We ran SG4 on the (10-11) surface of ScTi3In3 in P63/m (7.8 Å film) (remark: doubtful: it includes the strain energy of another functional's geometry) and found that its surface energy is 1.56 J/m^2.